Simulation summary

## MoNbS4 (P-6m2), uniaxial strain ε = -1% along [1-100]
DFT-LDA results
volume: 17.5 Å³ per atom

## NiO, sheet, +1.2% uniaxial strain in its plane, at right angles to a shortest lattice vector
DFT (PBEsol) results
density of states within about 0.2 eV of the Fermi level: 0.701 states/eV per atom
spin polarisation near the Fermi level: -39.42 %
largest spin moment on one atom: 0.862 μB
energy relative to the unstrained cell: 1.690 meV/atom
uniaxial stress, positive in tension: 1.319 N/m

## PbSnGe2 (P-4m2), uniaxial strain ε = -0.75% along [100]
DFT (PBE) results
energy relative to the unstrained cell: 0.300 meV/atom
uniaxial stress, positive in tension: -0.406 GPa

## FeMnBa2O6 (P4/mmm)
AM05+U results
magnetic moment: 0.73 μB per atom